First-principles data

Al on Zn's site with added H (charge +2; 2.2 Å into the amorphous InGaZn4O7 from the interface; nearest its centre are O at 1.6 Å, Zn at 2.1 Å and Al at 2.3 Å) in a stack of a-Al2O3/a-InGaZn4O7 stack was studied in PBEsol on HSE06 geometries (remark: atoms' shifts narrowly missed their lab check; one small model of the interface; includes a wider rearrangement of the stack), where its change in initial-state Zn 2p binding energy caused by the defect at one atom 4.3 Å from its centre equals 0.65 eV, its change in initial-state In 3d binding energy caused by the defect at one atom 4.7 Å from its centre equals 0.53 eV, its change in initial-state Al 2p binding energy caused by the defect at one atom 4.8 Å from its centre equals 0.32 eV and its change in initial-state O 1s binding energy caused by the defect at one atom 4.9 Å from its centre equals 0.38 eV. wurtzite AlN with Y on 41.7% of the cation sites (stress-free, one quasi-random Al28Y20N48 cell, single domain) was studied in DFT-LDA (remark: not checked against measurements), where its elastic constant C11 equals 232 GPa, its elastic constant C12 equals 131 GPa, its elastic constant C13 equals 127 GPa, its elastic constant C33 equals 187 GPa and its elastic constant C44 equals 70 GPa. Bi on Hf's site in HfZrO4 [Cmmm] was studied in HSE06 hybrid DFT (remark: this method missed its lab check), where its maximum stable charge state, q_max equals 1 e and its lowest thermodynamically stable charge state equals -1 e. Within transition-state theory on HSE06-D3(BJ)//r2SCAN+rVV10, MoF6 adsorbed on HfO2 (amorphous, 6.7 surface F per nm²) (1.19 nm² periodic slab model) (remark: not checked against measurements; includes a rearrangement of the surface; one patch of a glass that a learned potential made; the slab has a lower form) is found to have an Arrhenius activation energy of molecular desorption at 250 °C of 1.38 eV, a log10(k_des/s⁻¹) for molecular desorption at 150 °C of 1.5, a log10(k_des/s⁻¹) for molecular desorption at 250 °C of 4.7, a log10(k_des/s⁻¹) for molecular desorption at 350 °C of 6.8 and a log10(k_des/s⁻¹) for molecular desorption at 450 °C of 8.3. A Ga atom (bonded to 5 O at 1.87 to 2.13 Å) in amorphous InGaZnO4 quenched at 3 K/ps (defect-free, melt-quenched sample 8) was studied in LAK on r2SCAN geometries (remark: such values missed their lab check; a learned potential made the glass), where its ⁷¹Ga quadrupole coupling C_Q (eQV_zz/h) equals 12.7 MHz. Within r2SCAN meta-GGA, Mg_Zr in monoclinic O2Zr (in the q = -2 charge state) is found to have an off-centre shift of magnesium relative to the lattice site of 0.11 Å. the gas-phase reaction LaCp2Ph → LaCp2 + Ph was studied in a collision-limit estimate on r2SCAN-D4//PBE0-D3(BJ) (remark: not checked against measurements), where its log10 of an upper bound on the high-pressure rate constant in s⁻¹ at 200 °C equals -14.8, its log10 of an upper bound on the high-pressure rate constant in s⁻¹ at 300 °C equals -9.0 and its log10 of an upper bound on the high-pressure rate constant in s⁻¹ at 400 °C equals -4.9. Ti at the Σ13 (431)[-111] symmetric tilt grain boundary in bcc Mo (0.99 solute atoms per nm²) was studied in RPBE (remark: the same calculation in r2SCAN missed its lab check; the solute's site lies off the boundary plane), where its ΔE_seg of the lowest-energy segregation site vs. the most stable bulk Mo site (negative = favourable) equals -0.05 eV. Within DFT (PBEsol), wurtzite Al0.75Sc0.25N with Gd on 12.5% of the cation sites (stress-free, one quasi-random Al30Sc12Gd6N48 cell) (remark: not checked against measurements) is found to have an a-axis lattice constant of 3.328 Å and a c lattice parameter of 5.035 Å. The A step (close-packed, with a square microfacet) on the (111) surface of NiSi2 (CaF2 type, unreconstructed, intact Si-Ni-Si terrace layer, step height 1 layer, vicinal plane (112), terrace width 8.8 Å, 3rd lowest-energy edge (PBEsol, midpoint μ), min. CN = 4 at Ni, ΔN_Si = −1 per period vs. bulk + terraces) was studied in r2SCAN+rVV10 on rescaled PBEsol geometries (remark: this method missed its lab check), where its step-edge formation energy per repeat (Δμ at the centre of the window between the elemental limits) equals 1014 meV, its ledge energy per unit length at the centre of the chemical potential window set by the pure elements equals 266.7 meV/Å, its E_step per period (Ni-rich, μ_Ni = μ of pure Ni) equals 742 meV and its E_step per period (Si-rich, μ_Si = μ of pure Si) equals 1285 meV. Within transition-state theory on rev-vdW-DF2//r2SCAN+rVV10, dicarbonyl(cyclopentadienyl)(ethyl)ruthenium adsorbed on amorphous Ta2O5 with 4.7 OH per nm² (1.27 nm² cell, gas at 10 Pa) (remark: not checked against measurements; one patch of a glass that a learned potential made; the slab has a lower form) is found to have a log10 θeq of the intact molecule at 250 °C, neglecting reactions of -5.7. Within rev-vdW-DF2, CH3C(CH3)O adsorbate on the silicon-terminated (111) face of TiSi2 in the C54 structure is found to have a vibrational zero-point energy change accompanying adsorption of 0.05 eV, a q_Bader(ads) of -1.32 e, a work function change upon adsorption at one adsorbate per 1.36 nm² of -0.36 eV and a highest harmonic vibrational frequency of the adsorbate of 3010 cm^-1.